Calculated properties

Task: estimate the PBEsol result for ordered Ba₀.₅Sr₀.₂₅Ca₀.₂₅ [Cmmm].
Answer: enthalpy of formation 0.02 eV per atom

Q: What does GW (G0W0@HSE06) give for trigonal lithium metaniobate (+1% equibiaxial strain in (112̄0))?
A: The calculated minimum direct band gap is 5.673 eV.
In the lab, unstrained LiNbO3 (R3c) shows a smallest direct gap of 4.3 eV (single crystal, 298 K, direct transition).

Task: estimate the LDA result for antiperovskite InMn₃N.
Answer: enthalpy of formation -0.32 eV per atom

Task: estimate the PBEsol result for Ir₂Ni [P3̄m1].
Answer: calculated E_gap 0.00 eV

Q: What does rVV10 give for Pt₅S₃Se₅Te₂ [P3m1] (at 4 GPa)?
A: The volume is 20.4 Å³/atom.

Task: estimate the r2SCAN result for O₆SbScZn₂ [R3].
Answer: static relative permittivity 18.5

Q: What does optB88-vdW give for Hf2TiSe3S3 [P1] (remark: doubtful: it includes the strain energy of another functional's geometry)?
A: The enthalpy of mixing ΔH_mix from the R3̄ end members Hf₂TiSe₆ and Hf₂TiS₆ is 1.619 meV atom⁻¹.

Q: What does rev-vdW-DF2 give for Ag₂FrRbTe₂ [P3̄m1] (strained +2.25% in shear between [112̄0] and [11̄00])?
A: The calculated E_gap is 0.30 eV.